We ran r²SCAN on BaAg2Bi2O6 (barium silver bismuth oxide) in C2/m and found that its elastic tensor component C44 is 1.2 GPa, its elastic tensor component C55 is 5.4 GPa, its elastic tensor component C66 is 24.2 GPa, its elastic tensor component C15 is -0.5 GPa, its elastic tensor component C25 is -2.6 GPa and its elastic tensor component C35 is -3.3 GPa.

When Pt5AuZn4 intermetallic in P4/mmm is calculated with r²SCAN, the mean Bader effective charge QB of Pt is -0.55 e, the mean Bader effective charge QB of Au is 0.02 e and the mean Bader effective charge QB of Zn is 0.68 e.

We ran r²SCAN on ZrBe13 intermetallic in Fm-3c and found that its mean Bader effective charge QB of Zr is 1.53 e and its mean Bader effective charge QB of Be is -0.12 e.

We ran r²SCAN on Sr3MgRh3 in Cmcm and found that its plasma energy is 2.42 eV, its RMS Fermi velocity is 4.01 ×10⁵ m/s, its resistivity–mean free path product (ρλ) is 35.6 ×10⁻¹⁶ Ω m², its minimum plasma frequency is 1.79 eV, its maximum Drude plasma frequency is 2.72 eV and its product of bulk resistivity and mean free path (ρ0λ) along the optimal axis is 26.9 ×10⁻¹⁶ Ω m².